DFT results

According to r2SCAN, an NbOI2-type monolayer of NbOCl2 (at +4% strain along the halogen-bridged axis with the other axis held, in a form with no polar shift, on the polar form's lattice) (remark: not checked against measurements) has an energy relative to the polar form of 50.51 meV per 8-atom cell. According to PBEsol, an NbOI2-type monolayer of TiOBr2 (in a form with the cell's two metals shifted opposite ways, on the polar form's lattice) (remark: not checked against measurements) has an energy relative to the polar form of 5.22 meV per 8-atom cell.